According to r2SCAN meta-GGA, intermetallic Ta₂Ir₅Fe in Amm2, No. 38 has a magnetization M of 0.27 Bohr magnetons per atom.
At the HSE06 hybrid DFT level, intermetallic YRu₂Li₃ in P6/mmm, No. 191 shows a magnetization M of 0.22 Bohr magnetons per atom.
According to PBEsol+SOC, intermetallic Hf₃FeIr₂ in P4/mmm, No. 123 (-2.4% biaxial strain in the (001) plane) (remark: doubtful) has a magnetization M of 0.12 Bohr magnetons per atom.
According to r2SCAN-L, Fe₆InSi (iron indium silicide) in P6̄m2, No. 187 has a magnetization M of 1.71 Bohr magnetons per atom.
According to PBEsol+SOC, γ′-AlCo₃ has a magnetization M of 0.94 Bohr magnetons per atom.
According to HSE06 hybrid DFT, B2 MnPd in Pm3̄m, No. 221 (-3% biaxial strain in the (111) plane, other dimensions held) (remark: not the ground state) has a magnetization M of 2.42 Bohr magnetons per atom.
According to WC, intermetallic TiFe₂In in P4/mmm, No. 123 (spins parallel) has a magnetization M of 0.19 Bohr magnetons per atom.
According to DFT (PBEsol), MnCo₂InN (manganese cobalt indium nitride) in P4/mmm, No. 123 (-1.6% uniaxial strain along [001]) has a magnetization M of 0.57 Bohr magnetons per atom.
At the EV93 level, intermetallic Co₂AgPd in P2₁/m, No. 11 shows a magnetization M of 0.94 Bohr magnetons per atom.
At the optB88-vdW level, intermetallic Ni₃Pt₄Cu in P4/mmm, No. 123 shows a magnetization M of 0.35 Bohr magnetons per atom.
At the TM level, intermetallic Rh₄NiCu in P3m1, No. 156 shows a magnetization M of 0.28 Bohr magnetons per atom.
At the vdW-DF2 level, La₂Fe₄AsPN₂ in Amm2, No. 38 (spins ferromagnetic) shows a magnetization M of 0.00 Bohr magnetons per atom.
At the HISS level, intermetallic GdCoPb₅ in P4/mmm, No. 123 (+1% biaxial strain in the (001) plane) shows a magnetization M of 1.28 Bohr magnetons per atom.
According to DFT (PBEsol), Ti2WMoCo8 in P3m1 (at 3 GPa) has a magnetization M of 0.38 Bohr magnetons per atom.
According to mBEEF, intermetallic Ru₂Co₈In₅Ga in I4/mmm, No. 139 has a magnetization M of 0.82 Bohr magnetons per atom.
At the HSE03 level, CuFeBr2I2 in P1 (+2% biaxial strain in the (001) plane) shows a magnetization M of 0.00 Bohr magnetons per atom.